Na2YBiTe3Se [Pm] was studied in TASK, where its calculated bandgap energy equals 2.54 eV.

Within HSE12s, Hg2Ga2S3Se [Cm] (at the lattice parameters of In2Ga2S3Se) is found to have a calculated bandgap energy of 0.00 eV.